First-principles data

According to ωB97M-V with measured sublimation enthalpies and rev-vdW-DF2's formation energy of the solid, the reaction Ni(EtCp)2(g) + 3/2 AlI3(g) → NiAl(s) + 1/2 AlI(g) + 7 C2H2(g) + 4 HI(g) (remark: this method missed its lab check) has a 298 K reaction enthalpy of 18.01 eV. At the CCSD(T) with measured sublimation enthalpies level, the reaction Ni(CH2CHCH2)2(g) + 12 O3(g) → Ni(s) + 6 CO2(g) + 5 H2(g) + 12 O2(g) shows a 298 K reaction enthalpy of -44.77 eV. According to CCSD(T) with measured sublimation enthalpies, the reaction Cu(P(CH3)3)Cp(g) + 1/2 H2(g) → Cu(s) + CpH(g) + P(CH3)3(g) has a 298 K reaction enthalpy of 0.26 eV. According to ωB97M-V with measured sublimation enthalpies, the reaction RhCp(CO)2(g) + 29/2 O3(g) → Rh(s) + 7 CO2(g) + 29/2 O2(g) + 5/2 H2O(g) (remark: this method missed its lab check) has a 298 K reaction enthalpy of -60.40 eV. According to ωB97M-V with measured sublimation enthalpies and rev-vdW-DF2's formation energy of the solid, the reaction Co(iPr-amd)2(g) + 2 SiH4(g) → CoSi2(s) + 6 C2H4(g) + 4 HCN(g) + 7 H2(g) (iPr-amd: N,N'-diisopropylacetamidinate) (remark: this method missed its lab check) has a 298 K reaction enthalpy of 8.78 eV. According to ωB97M-V with measured sublimation enthalpies, the reaction WO2Cl2(g) + 1/2 CH3OH(g) → W(s) + 1/2 CO(g) + O2(g) + 2 HCl(g) (remark: this method missed its lab check) has a 298 K reaction enthalpy of 5.23 eV. At the ωB97M-V with measured sublimation enthalpies and rev-vdW-DF2's formation energy of the solid level, 5 Ti(N(CH3)2)4(g) + 3 SiCl4(g) → Ti5Si3(s) + 20 CH3NCH2(g) + 4 H2(g) + 12 HCl(g) (remark: this method missed its lab check) shows a 298 K reaction enthalpy of 29.64 eV. According to ωB97M-V with measured sublimation enthalpies and rev-vdW-DF2's formation energy of the solid, the reaction 2 MoOCl4(g) + 21/2 SiH2Cl2(g) → MoSi2(s) + MoO2Cl2(g) + 3/2 SiCl4(g) + 7 SiHCl3(g) + 7 H2(g) (remark: this method missed its lab check) has a 298 K reaction enthalpy of -8.16 eV. At the CCSD(T) with measured sublimation enthalpies and rev-vdW-DF2's formation energy of the solid level, the reaction Ni(acac)2(g) + 5 Al(CH3)3(g) + 2 H2(g) → NiAl3(s) + 2 AlH2(acac)(g) + 15 CH3(g) (acac: acetylacetonate) shows a 298 K reaction enthalpy of 21.02 eV. At the ωB97M-V with measured sublimation enthalpies level, the reaction Mo(acac)3(g) + 15/16 Si2H6(g) → Mo(s) + 15/8 SiH3OC(CH3)(CHC(CH3)(O))(g) + 9/16 CH2CCHCCH(g) + 9/16 CH3CHO(g) + 27/16 HCHO(g) (acac: acetylacetonate) (remark: this method missed its lab check) shows a 298 K reaction enthalpy of 3.75 eV. According to ωB97M(2) with measured sublimation enthalpies and rev-vdW-DF2's formation energy of the solid, the reaction Ti(C6H6)2(g) + 2 SiHCl3(g) + 4 H2(g) → TiSi2(s) + 4/3 C6H6(g) + 2 C2H4(g) + 6 HCl(g) (remark: the same calculation in ωB97M-V missed its lab check) has a 298 K reaction enthalpy of 3.21 eV. At the CCSD(T) with measured sublimation enthalpies and rev-vdW-DF2's formation energy of the solid level, the reaction Ru(EtCp)2(g) + AlH3(N(CH3)3)(g) → RuAl(s) + 23/18 EtCpH(g) + 1/18 N(CH3)3(g) + 17/18 CH3NCH2(g) + 3 C2H4(g) (EtCpH: 1-ethylcyclopentadiene) shows a 298 K reaction enthalpy of 1.52 eV. According to CCSD(T) with measured sublimation enthalpies and rev-vdW-DF2's formation energy of the solid, the reaction Ti(C6H6)2(g) + 6 Al(CH3)2Cl(g) + 9/2 H2(g) → Al3Ti(s) + 3 Al(CH3)Cl2(g) + 2 C6H6(g) + 9 CH4(g) has a 298 K reaction enthalpy of -6.15 eV. According to ωB97M(2) with measured sublimation enthalpies, the reaction Ir(hfac)(CO)2(g) + 5/2 N2H4(g) → Ir(s) + 2 CO2(g) + 5 HCN(g) + 6 HF(g) (hfac: hexafluoroacetylacetonate) (remark: the same calculation in ωB97M-V missed its lab check) has a 298 K reaction enthalpy of -0.38 eV. According to CCSD(T) with measured sublimation enthalpies and rev-vdW-DF2's formation energy of the solid, WCl6(g) + 5 SiH2Cl2(g) → WSi2(s) + 3 SiCl2(g) + 10 HCl(g) has a 298 K reaction enthalpy of 6.09 eV. According to ωB97M-V with measured sublimation enthalpies and rev-vdW-DF2's formation energy of the solid, the reaction 1/2 [ScBr3]2(g) + 4 SiCl4(g) + 7/2 H2(g) → ScSi(s) + 3 SiBrCl3(g) + 7 HCl(g) (remark: this method missed its lab check) has a 298 K reaction enthalpy of 6.58 eV.